## Sc3Sb2Te (Immm)
r2SCAN+rVV10 results
states at the Fermi level per eV per atom of its element (Sc 3d): 0.63
states at the Fermi level per eV per atom of its element (Sb 5s): 0.003
states at the Fermi level per eV per atom of its element (Sb 5p): 0.070
states at the Fermi level per eV per atom of its element (Te 5s): 0.003
states at the Fermi level per eV per atom of its element (Te 5p): 0.057

## Hf4SnPN2 (P-6m2)
r2SCAN results
states at the Fermi level per eV per atom of its element (Hf 5d): 0.39
states at the Fermi level per eV per atom of its element (Sn 5s): 0.028
states at the Fermi level per eV per atom of its element (Sn 5p): 0.22
states at the Fermi level per eV per atom of its element (P 3p): 0.062
states at the Fermi level per eV per atom of its element (N 2p): 0.068